First-principles data

Q: What does GGA-PBEsol give for FeB-type HfSi (biaxial ε$_∥$ = +1.5%, (100) plane)?
A: The lowest optical-branch frequency at the BZ center (negative for an imaginary mode) is 106.3 cm-1.